Computed values

Al2 Ga3 P2 Sb3 (R3m, No. 160) ((0001) plane strained biaxially by +1%) was studied in DFT (LDA) (remark: doubtful: the gap is so narrow that the bands may be crossed or inverted), where its calculated min. direct gap equals 0.086 eV.
Within B1WC, C1 Mg1 O3 (P321, No. 150) is found to have a calculated min. direct gap of 6.891 eV.
Al2 Ca1 Te4 (P4/nbm, No. 125) was studied in MS2, where its calculated min. direct gap equals 1.803 eV.
Within DFT (r2SCAN), Cs2NiBr5 (I4mm) is found to have a harmonic mean of the directional hole effective masses of 1.361 m_e, a Hill shear modulus of 5.45 GPa, a Hill-averaged Young's modulus of 14.02 GPa, a C11 of 16.51 GPa, a C12 of 6.54 GPa and a C13 of 8.96 GPa.
Al3PAs2 (I-4m2) (at 2 GPa) was studied in PET-OMat-S (machine-learned potential), where its average lattice thermal conductivity at 300 K equals 46.62 W/m-K, its κL perpendicular to c at 300 K equals 50.62 W/m-K, its κL along the c axis at 300 K equals 38.63 W/m-K and its κl,avg (300 K, no isotope scattering) equals 46.62 W/m-K.
Ag2O3 (Fdd2) (+1.5% uniaxial strain along [001]) was studied in DFT-PBEsol, where its elastic strain energy equals 0.294 meV per atom and its uniaxial stress (tension positive) equals 0.504 GPa.
Br5 Cd2 Cl1 Sr1 (Cm, No. 8) was studied in DFT-PBEsol (remark: without LO-TO splitting), where its highest optical phonon frequency at Γ equals 192 cm⁻¹.
Within optB86b-vdW, LaSc2Ni (P4/mmm) is found to have a mean density of states in a window of roughly ±0.2 eV centred on EF of 1.190 states/eV per atom and an average band velocity magnitude at EF of 2.979 10⁵ m/s.
Within hybrid DFT (HSE06), K2MnF2Cl4 (I4/mmm) is found to have a ΔEf of -1.9 eV atom⁻¹.
Within HSE06+BSE, O8 Si3 Sn1 (P-4, No. 81) is found to have a binding energy of the first direct exciton of 2.046 eV, an energy of the first bright exciton of 3.869 eV and a real part of the complex refractive index at 589 nm with excitonic effects of 1.607.
Au1 Mo1 V2 (P4/mmm, No. 123) (same cell size and shape as Ti2MoAu) was studied in vdW-DF-cx, where its mean density of states in a window of roughly ±0.2 eV centred on EF equals 1.216 states/eV per atom and its average band velocity magnitude at EF equals 2.457 10⁵ m/s.
Within DFT (r2SCAN), Ba1 Rh2 Sb1 (R-3m, No. 166) (remark: without LO-TO splitting) is found to have a highest optical phonon frequency at Γ of 208 cm⁻¹.
Hg1 Ni1 (Pm-3m, No. 221) ((001) plane strained biaxially by -0.75%) was studied in vdW-DF2, where its calculated E_gap equals 0.0 eV.
Rb2MgThSe4 (P2/m) was studied in DFT-PBEsol, where its harmonic mean of the directional hole effective masses equals 0.715 m_e, its Hill shear modulus equals 19.10 GPa, its Hill-averaged Young's modulus equals 48.85 GPa, its VRH Poisson's ratio equals 0.279 and its vL (polycrystal) equals 3.471 km s⁻¹.
Al3 Cu1 Ga1 In1 O8 (R3m, No. 160) ((0001) plane strained biaxially by -0.5%) was studied in DFT (r2SCAN), where its mean atomic volume equals 10 Å^3/atom.
Within vdW-DF3-opt1, S3 Si1 Tl1 (P-31m, No. 162) ((0001) plane strained biaxially by +1.5%) is found to have a mean atomic volume of 23 Å^3/atom.